formula, space group, case, method, remark, result
"indium gallium oxide (amorphous, 1 In per 5 Ga)", -, O vacancy holding one H (charge -1; with two electrons trapped on metals), r²SCAN, "not checked against measurements; a learned potential made the glass; without the cell's charged background, about 0.2 eV higher per unit of positive charge; with the core hole its sign may differ; some sites may ionize in a larger cell; some sites aren't minima in HSE06; some sites include a lasting rearrangement of the glass; most sites are probably less stable than at charge +1", "mean of 29 per-site averages of the initial-state O 1s XPS binding energy shift for oxygen within 4 Å of the defect, with respect to the same atoms in its absence -0.09 eV; defect-induced change in the average initial-state 1s binding energy of the same oxygen atoms within 4 Å of the defect (minimum across 29 sites) -0.21 eV; initial-state O 1s core-electron binding energy shift (ΔCEBE) from the same atoms in the defect-free host, averaged over O within 4 Å of the defect, maximum of 29 sites sampled 0.08 eV"
a single Ru adatom on two layers of pseudomorphic Co on Rh(111), -, -, r2SCAN+rVV10, not checked against measurements; the search for paths was incomplete; a lower site may have been missed; it's partly embedded in the top layer; functionals disagree on its spin; the added element's arrangement is assumed, lowest hopping diffusion barrier 0.392 eV; exchange diffusion barrier with a surface atom 0.510 eV
"SiO2 (amorphous, F coverage 4.1 nm⁻²)", -, "etch step (*O)SiF3 + CH3F(g) → *OCH3 + SiF4(g) (CH3F breaking the last Si-O back bond; once the site has reacted with 2 HF), at the Si that starts bonded to F at 1.56, F at 1.57, F at 1.57 and O at 1.60 Å, whose 1.60 Å bond breaks, 1.45 nm² cell", transition-state theory on HSE06-D3(BJ)//r2SCAN+rVV10 with a ωB97M-V cluster correction, "r2SCAN+rVV10 missed its lab check on barriers; one patch of a glass that a learned potential made; one site of one small amorphous model; the surface is metastable, as it has a lower form", log₁₀ of the barrier-crossing rate (s⁻¹ per free site) from the gas phase at 25 °C and 1 Torr -43.1; log₁₀ of the barrier-crossing rate (s⁻¹ per free site) from the gas phase at 250 °C and 1 Torr -24.2; log₁₀ of the barrier-crossing rate (s⁻¹ per free site) from the gas phase at 600 °C and 1 Torr -14.0; log10(k/s⁻¹) for barrier crossing from the adsorbed state at 25 °C -38.3; log10(k/s⁻¹) for barrier crossing from the adsorbed state at 250 °C -17.6; log10(k/s⁻¹) for barrier crossing from the adsorbed state at 600 °C -6.5
a-InGaZnO (In:Ga:Zn = 1:3:6), -, "O atom (bonded to 4 Zn; 3.32 Å from the defect) at interstitial H (charge -1; as H on metal; nearest metals Zn at 1.6 Å, Zn at 1.8 Å, Ga at 2.5 Å, Zn at 3.1 Å and In at 3.2 Å)", LAK on r2SCAN geometries, such values missed their lab check; a learned potential made the glass; usually not the lowest form at this charge, ¹⁷O NMR quadrupolar coupling parameter C_Q 2.67 MHz
amorphous In-Zn oxide (In:Zn = 2:1), -, "O atom (neighbours Zn at 1.92 Å (which has 4 O), Zn at 2.02 Å (5 O), In at 2.15 Å (5 O), In at 2.23 Å (6 O)), defect-free, quenched sample 7, 1 eV broadening, energy scale calibrated to ZnO's measured peak", r2SCAN with a full core hole, not checked against measurements; a learned potential made the glass, absolute height of the 1st of 5 peaks in the oxygen K-edge absorption spectrum 0.91 Mb; X-ray absorption cross-section σ at the 2nd of 5 O K-edge peaks 0.79 Mb; maximum cross-section of the 3rd of 5 peaks in the O K-edge absorption spectrum 0.83 Mb; peak absorption cross section σ_peak at the oxygen K edge (4th peak out of 5) 0.79 Mb; peak absorption cross section σ_peak at the oxygen K edge (5th peak out of 5) 0.36 Mb
"gallium zinc oxide (amorphous, 2 Ga per 1 Zn)", -, "Ga atom (bonded to 4 O; 3.12 Å from the defect) at an O vacancy holding one H (charge +1; as H on metal; the missing O was bonded to 2 Ga and 1 Zn; nearest metals Zn at 1.9 Å, Ga at 2.0 Å, Ga at 2.5 Å, Ga at 3.1 Å and Ga at 3.2 Å)", HSE06 on r2SCAN geometries, such values missed their lab check; a learned potential made the glass, ⁷¹Ga quadrupolar coupling constant C_Q -15.9 MHz
"aqueous conversion of [As(H2PO4)2(OH)4]⁻ (octahedral, singlet, ligand bound by 2 phosphoryl O, protonated at phosphoryl O ×4) to [AsO(HPO4)(H2PO4)(OH)]⁻ (tetrahedral, singlet, ligand bound by 2 phosphoryl O, protonated at phosphoryl O ×3)", -, "balanced by liquid water; ligand, in any protonation state: phosphate", r2SCAN-D4/SMD//B3LYP-D4 with no outer waters, not checked against measurements, "standard Gibbs energy change (ΔG°, 25 °C) 11.1 kJ/mol"
the reaction Mo((CH3)3CN)2(N(CH3)2)2(g) + 2 SiH3N(CH3)2(g) → MoSi2(s) + 2 CH3C(CH2)CH3(g) + 4 CH3NCH2(g) + 6 H2(g) + N2(g), -, -, RPBE//rev-vdW-DF2, "this method missed its lab check, putting depositions too far uphill", ΔE_rxn (electronic) 3.59 eV; Gibbs free energy of reaction at 200 °C and 1 bar partial pressure of each gas -4.09 eV; Gibbs free energy of reaction at 300 °C and 1 bar partial pressure of each gas -5.44 eV; Gibbs free energy of reaction at 400 °C and 1 bar partial pressure of each gas -6.80 eV
pristine (100) facet of MgO, -, "one impact of a neutral 50 eV Ar atom, incident along the normal, aimed at a point 0.1 Å from the highest Mg atom, on a line that passes 0.10 Å from Mg at the top and 0.09 Å from O 2.1 Å below the top, slab at 0 K, depths below the host's highest atom, negative above it", r2SCAN molecular dynamics, "one trajectory, not a mean", "E_kin,proj(t = 28 fs) 1.29 eV; E_kin,proj(t = 69.4 fs) 0.65 eV; E_kin,proj(t = 112.9 fs) 2.67 eV; E_kin,proj(t = 148.3 fs) 3.17 eV; E_kin,proj(t = 165.2 fs) 3.18 eV; E_kin,proj(t = 200.7 fs) 3.09 eV"
"indium zinc oxide (amorphous, 1 In per 2 Zn)", -, "Zn atom (neighbours O at 1.89, 1.90, 2.07 and 2.12 Å; nearest metal Zn at 2.89 Å; 2.42 Å from the defect) at interstitial H (charge +1; as a hydroxyl; nearest metals Zn at 2.4 Å, Zn at 2.5 Å, In at 2.7 Å, In at 2.7 Å and Zn at 3.0 Å)", r2SCAN ΔSCF, "not checked against measurements; a learned potential made the glass; without the cell's charged background, about 0.2 eV higher per unit of positive charge", Zn 2p core-level shift (CLS) from the mean Zn binding energy in the pristine film 0.49 eV
InGaZnO4, P2/m, "Au substituting for Ga, Ga and Zn ordered in rows, charge -1, spin 1/2, about Cs symmetry, nucleus: In with 6 O at 2.15 to 2.22 Å, 3.64 Å from the atom with the most spin, mean of 2 alike", r2SCAN on HSE06 geometries, the isotropic part lacks core polarization, ¹¹⁵In isotropic hyperfine constant -5.14 MHz; b(¹¹⁵In) (A∥ = a + 2b) 0.60 MHz
CdTe, -, "interstitial H next to a missing Te atom, charge -1, C2v symmetry, local vibrational mode: the highest of 3, an asymmetric Cd-H-Cd stretch", r²SCAN, "the cell may be too small; rough, as the stretch pulls hard on its neighbours", harmonic frequency ω 1217 1/cm; harmonic frequency calculated in the 64-atom host supercell with one k-point 1219 1/cm; harmonic vibrational frequency of the deuterated defect (H → D) 862 1/cm
α-Al2O3, R-3c, "La on Al's site next to La on Al's site, in its lowest form at each charge", DD-r2SCAN, not checked against measurements, "Ω_rel at q = 0 35.1 Å³; slope of the defect formation energy versus biaxial strain in the (001) plane (tensile positive) for charge state 0 -1297 meV/%; strain derivative of the defect formation energy for uniaxial stress along [100] (tensile strain positive), charge state 0, minimum over defect orientations -484 meV/%; rate of change of the formation energy with uniaxial-stress tensile strain along [100], q = 0, highest value over orientations -442 meV/%"
a-InGaZnO (In:Ga:Zn = 4:2:3), -, "In atom (neighbours O at 2.07, 2.12, 2.19, 2.26 and 2.37 Å; H at 2.06 Å; nearest metal Ga at 3.16 Å; 2.06 Å from the defect) at an O vacancy with one H 2.8 Å away (charge 0; as H on metal; the missing O was bonded to 2 In and 1 Ga; the metals nearest to the vacant site are Ga at 1.8 Å, Ga at 2.3 Å, In at 2.4 Å, Zn at 2.5 Å and In at 2.9 Å)", LAK on r2SCAN geometries, not checked against measurements; a learned potential made the glass; it may ionize in a larger cell; the isotropic part lacks core polarization; this form is never the stable one in HSE06, isotropic hyperfine constant A_iso of ¹¹⁵In 110 MHz; A_min(¹¹⁵In) (hyperfine principal value of smallest magnitude) 99.0 MHz; principal hyperfine parameter A_ii of ¹¹⁵In (second largest in magnitude) 101 MHz; principal ¹¹⁵In hyperfine coupling constant of greatest magnitude 131 MHz
a-InGaZnO (In:Ga:Zn = 1:2:1), -, "O atom (bonded to 1 In, 1 Ga and 1 Zn; to 1 In, 2 Ga and 1 Zn without the defect; 3.26 Å from the defect) at an O vacancy holding one H (charge -1; as H on metal; the missing O was bonded to 1 In, 1 Ga and 1 Zn; nearest metals Zn at 1.7 Å, Ga at 1.9 Å, In at 2.6 Å, Ga at 3.0 Å and Ga at 3.4 Å)", r²SCAN, "such values missed their lab check; a learned potential made the glass; it may ionize in a larger cell; metals trap two of the electrons, and in HSE06 such forms are almost never as stable as charge +1", ¹⁷O NMR quadrupolar coupling parameter C_Q 4.93 MHz; quadrupolar asymmetry parameter η_Q 0.78
β-Si3N4(0001) surface with 6.0 NH2/nm² and 6.0 NH/nm², -, "reaction N-H* + HfBr4 → N-HfBr3* + HBr (first ligand exchange), 1.50 nm² cell", transition-state theory on r2SCAN+rVV10, this method missed its lab check on barriers; a lower path may exist; the products lie above the transition state, log10(k/s⁻¹) from the adsorbed state at 400 °C 6.9
CuAl2, I4/mcm, "substitutional-interstitial Mn-O pair (Mn on the Cu site), θ phase structure, 96-site supercell, 3.84 Å apart, sharing 1 host neighbour, O beside 4 Al", PBEsol on rescaled r2SCAN geometries, not checked against measurements; the functionals find different magnetic states, binding energy E_b (positive values indicate an attractive interaction) 0.105 eV
"hydroxylated bixbyite In2O3(111), with 3.4 bridging OH per nm²", -, "reaction O-InMe2* + OH → O-InMe(OH)* + Me (ligand's substitution by a radical; following O-H* + InMe3 → O-InMe2* + CH4; the grafted In is bonded to one O and one OH of the surface), 1.78 nm² cell", rev-vdW-DF2//r2SCAN+rVV10, not checked against measurements, "reaction energy for the lowest-energy site found, between separated reactants and separated products -1.56 eV; E_rxn with the gaseous product still adsorbed, relative to the separated reactants -1.55 eV"
wurtzite GaN, P63mc, "Ca on Ga's site next to Si on Ga's site, charge +1, spin 1/2, about C1 symmetry, nucleus: N with 4 Ga at 1.93 to 1.96 Å, 2.89 Å from the atom with the most spin", DD-PBE0 on HSE06 geometries, -, isotropic ¹⁴N hfcc 3.51 MHz; dipolar hyperfine coupling T of ¹⁴N (A∥ = A_iso + 2T) 3.74 MHz; e²Qq/h (¹⁴N) 0.30 MHz; site spin magnetisation (Voronoi-cell integration) 0.067 electrons
interstitial hydrogen in amorphous indium gallium zinc oxide (In:Ga:Zn = 4:1:1), -, 174-atom sample no. 1, HSE06 + transition-state theory with r2SCAN prefactors, "a learned potential made the glass; the activation energy is too high, to judge by measurements", "base-10 logarithm of the diffusivity prefactor D_0 in cm²/s in the +1 charge state, 100–400 °C -0.9"
gaseous ZrEtCl3, -, name: trichloro(ethyl)zirconium, G0W0@ωB97X-D3(BJ)//ωB97X-D3(BJ), not checked against measurements, "electron binding energy of occupied level 13, numbered downward from the highest with degenerate levels taken together 38.3 eV"
cubic BAs, -, "interstitial N, charge -1", r2SCAN + T-matrix, "not checked against measurements; rough, as an atom is too loosely held to be harmonic", "ν_res, lowest resonant scattering frequency of phonons, sharp or broad, from phase shifts 1.8 THz"
amorphous Ga-Zn oxide (Ga:Zn = 5:1), -, "O atom (bonded to 2 Ga at 1.77 Å), defect-free, quenched sample 3", LAK on r2SCAN geometries, such values missed their lab check; a learned potential made the glass, ¹⁷O NMR quadrupolar coupling parameter C_Q 5.04 MHz
monoclinic HfO2, -, "interstitial Cu next to Y substituting for Hf, charge -1, spin 1/2, about C1 symmetry, nucleus: O with 4 Hf at 2.10 to 2.32 Å, 2.88 Å from the atom with the most spin", PBEsol on HSE06 geometries, this charge is never the stable one, ¹⁷O Fermi contact term -9.56 MHz; anisotropic ¹⁷O hyperfine coupling constant b (A∥ = a + 2b) -6.87 MHz; ¹⁷O C_Q -0.47 MHz; site spin magnetisation (Voronoi-cell integration) 0.061 electrons
InP, -, "missing In atom next to Si substituting for In, in its lowest form at each charge", HSE, -, "lowest principal value of the defect elastic dipole, q = -1, Fermi energy at the valence-band maximum (expansion positive) -17.2 eV; elastic dipole tensor, middle principal component, q = -1, E_F at VBM, positive if the defect expands the lattice -13.8 eV; highest elastic dipole principal value for the defect with charge -1, Fermi level at the top of the valence band (expansion positive) -10.7 eV"
adsorbate-free wurtzite-structure ZnO(10-10), -, "ordered monolayer of the sulfonic acid C10H5F17O3S (R-SO3H → RSO3* + H*, R = 1H,1H,2H,2H-perfluorodecyl, H* on a surface anion), 1.99 molecules per nm², 1 per cell", optB88-vdW on rev-vdW-DF2 geometries, not checked against measurements, "per-molecule reaction energy ΔE_r (from the uncoated surface and gaseous reactant, ΔE_r < 0 favorable) -3.94 eV"
"NiSi2(111)/TiN(111) coincidence interface with Si and Ti terminations respectively, P on a Si site", -, "substituting for Si 2.6 Å from the interface plane, one solute atom per 0.88 nm², matched at 7:12 surface cells, rotated by 10.9°, TiN strained by -2.8% and -2.8%", r²SCAN, "not checked against measurements; an idealized interface, with no sites tried inside the TiN", "segregation energy E_seg (zero: solute substituting in bulk NiSi2, negative: bound) -0.03 eV"
WC, P-6m2, "Pt impurity, rich limits set by the pure elements or spontaneous vacancies, ignoring other compounds", PBEsol on r2SCAN geometries, the same calculation in r2SCAN missed its lab check, "equilibrium E_a for W-vacancy-assisted diffusion from the ground-state site, W-rich 10.03 eV; equilibrium activation energy for diffusion by the W vacancy mechanism, relative to its most stable site (C-rich limit) 9.53 eV"
grain-boundary diffusion of Sb along the (10-12)[1-210] symmetric tilt boundary of hcp Ru, -, -, RPBE, the same calculation in r2SCAN missed its lab check, E(substitutional Sb) − E(most stable Sb state there) 0.00 eV; energy of the Sb–vacancy complex on Ru sites above the most stable Sb configuration there 0.85 eV
bare Al(111), -, "surface Al atom (bonded to 6 Al, and to N of the adsorbate; 0.4 Å above the adsorbate-free surface's top heavy atom; one of 3 alike) beside reacted Sn(NMe2)4 (split into C6H18N3Sn (on Al) and C2H6N (on Al)), coverage 0.91 per nm²", RPBE ΔSCF on r2SCAN+rVV10 geometries, "its lab check passed, but had no case like this; other products may be lower", "Al 2p3/2 binding energy (referenced to the Fermi level, calibrated to one measured line) 72.86 eV; Al 2p3/2 core-level shift with respect to the substrate line 0.22 eV"
free-standing (111) slab of monoclinic (P21/c) ZrO2 with 6 cation layers, -, "bare, doped with 1 Al for Zr and 1 interstitial H per 49 Å² cell, dopants in the second cation layer", r2SCAN+rVV10, not checked against measurements, dopant-induced mean bond-vector change of cation layer 1 (layers counted from the face near the dopants) 0.15 Å; dopant-induced mean bond-vector change of cation layer 2 (layers counted from the face near the dopants) 0.27 Å; dopant-induced mean bond-vector change of cation layer 3 (layers counted from the face near the dopants) 0.11 Å; dopant-induced mean bond-vector change of cation layer 4 (layers counted from the face near the dopants) 0.05 Å; dopant-induced mean bond-vector change of cation layer 5 (layers counted from the face near the dopants) 0.02 Å; dopant-induced mean bond-vector change of cation layer 6 (layers counted from the face near the dopants) 0.01 Å
3C-SiC, -, "Mg substituting for C, charge +1, 1 unpaired electron, Mg relaxed off the site, like an interstitial beside a vacancy", r2SCAN + T-matrix, "not checked against measurements; the defect's scattering is probably a little low; a charged defect's resonance can depend on the cell's size; leaves out scattering by the defect's spin or reorientation; rough, as its electronic state depends on the k-points", "ν_res, lowest resonant scattering frequency of phonons, sharp or broad, from phase shifts 3.2 THz"